Calculated properties

Task: estimate the hybrid DFT (HSE06) result for wurtzite-type GaN with strontium substituted on 8.33% and zirconium on 8.33% of the cation sites (stress-free, one quasi-random Ga40Sr4Zr4N48 cell) (remark: not checked against measurements).
Answer: v_L along c at constant D 7.17 km/s

Q: What does DFT (LDA) give for wurtzite ZnS doped with 25% Mg on the cation sites (stress-free, one quasi-random Zn36Mg12S48 cell) (remark: not checked against measurements)?
A: The v_L along c at constant D is 6.11 km/s.

Q: What does DFT (LDA) give for wurtzite-type ZnO with sodium substituted on 8.33% and boron on 8.33% of the cation sites (stress-free, one quasi-random Zn40Na4B4O48 cell) (remark: not checked against measurements)?
A: The v_L along c at constant D is 6.28 km/s.

Task: estimate the DFT (r2SCAN) result for wurtzite ZnO doped with 4.17% Mn on the cation sites (stress-free, one quasi-random Zn46Mn2O48 cell) (remark: not checked against measurements; the gap is narrow, which makes responses unsure).
Answer: v_L along c at constant D 6.46 km/s

Task: estimate the DFT (r2SCAN) result for wurtzite AlN with As on 2.08% of the anion sites (stress-free, Al48N47As cell).
Answer: v_L along c at constant D 10.95 km/s

Q: What does DFT (LDA) give for wurtzite-type GaN with calcium substituted on 25% and niobium on 12.5% of the cation sites (stress-free, one quasi-random Ga30Ca12Nb6N48 cell) (remark: not checked against measurements)?
A: The v_L along c at constant D is 5.67 km/s.

Task: estimate the DFT (r2SCAN) result for cation-deficient wurtzite ZnO with 4.17% of cation sites vacant to compensate Sc on 8.33% of cation sites (stress-free, one quasi-random Zn42Sc4O48 cell) (remark: not checked against measurements).
Answer: v_L along c at constant D 5.95 km/s

Q: What does hybrid DFT (HSE06) give for wurtzite-type GaN with strontium substituted on 25% and silicon on 25% of the cation sites (stress-free, one quasi-random Ga24Sr12Si12N48 cell) (remark: not checked against measurements)?
A: The v_L along c at constant D is 6.54 km/s.

Q: What does hybrid DFT (HSE06) give for wurtzite AlN with Mg on 25% of the cation sites and Hf on 25% of the cation sites, with the dopants filling whole columns along c (stress-free, Al24Mg12Hf12N48 cell)?
A: The v_L along c at constant D is 6.89 km/s.